Formula  Symmetry  Functional  Result
barium rhodium germanide (BaRh$_{2}$Ge$_{2}$)  P2$_{1}$/c  r²SCAN  resistivity times mean free path along worst axis 74.9 ×10⁻¹⁶ Ω m²
CsSbCl$_{4}$  C2/m  r2SCAN+rVV10  elastic constant (C44) 8.2 GPa; elastic constant (C55) 8.5 GPa; elastic constant (C66) 5.0 GPa; elastic constant (C15) -0.2 GPa; elastic constant (C25) -0.7 GPa; elastic constant (C35) -1.6 GPa
zinc nickel vanadium oxide (Zn$_{2}$NiV$_{3}$O$_{8}$)  C2  r2SCAN+U  mean spins with what they induce (Ni) 2 μB
Ba3As4O  P21/c  r2SCAN+SOC  r2SCAN gap with the coupling 0.61 eV
WLi$_{2}$O$_{4}$-I  -  r²SCAN  bulk modulus 47 GPa
lanthanum nickel copper arsenide (La$_{2}$Ni$_{3}$CuAs$_{4}$)  P$\bar{4}$m2  r²SCAN  shear modulus 54.4 GPa; Young's modulus 142 GPa; Poisson ratio 0.30; density 7.85 g/cm³; hydrostatic bulk modulus 118 GPa; universal anisotropy index 0.11
CaScPt  Pnma  r²SCAN  resistivity times mean free path along worst axis 29.6 ×10⁻¹⁶ Ω m²
Ba$_{2}$Pd$_{4}$Ga$_{3}$Sn intermetallic  P$\bar{4}$m2  r²SCAN  permittivity at 633 nm (ε1) -12; permittivity at 633 nm (ε2) 13
GdYAgIn  F-43m  r²SCAN  absorption of a small sphere in water (400 to 700 nm) 19 μm²/μm³; absorption of a small sphere in water (700 to 1350 nm) 6.6 μm²/μm³
cesium cadmium uranium bromide (CsCdUBr$_{6}$)  P312  r2SCAN+U  energy above hull 36 meV/atom; density 4.15 g/cm³
potassium beryllium scandium fluoride (KBe$_{2}$ScF$_{8}$)  C2/m  r²SCAN  electron mass (along b) 8.4 m_e
calcium nickel copper nitride (Ca$_{2}$NiCuN)  P4/mmm  r²SCAN  interband ε2 (3 eV) 7.4; interband ε2 (5 eV) 3.4
La$_{2}$NiCuCd$_{4}$ intermetallic  Amm2  r²SCAN  absorption of a small sphere in water (400 to 700 nm) 16 μm²/μm³; absorption of a small sphere in water (700 to 1350 nm) 5.2 μm²/μm³
BaSrPt$_{2}$Ga$_{4}$ intermetallic  Amm2  r²SCAN  mean Bader basin volume (Ba) 26.9 Å³; mean Bader basin volume (Sr) 20.5 Å³; mean Bader basin volume (Pt) 26.2 Å³; mean Bader basin volume (Ga) 20.7 Å³
barium iron titanium oxide (Ba$_{3}$Fe$_{2}$TiO$_{9}$)  P$\bar{3}$m1  r2SCAN+U  magnetic moment 0.5 μB/atom
Cs2ZnHfS4  Fddd  r2SCAN+rVV10  formation energy -1.5 eV/atom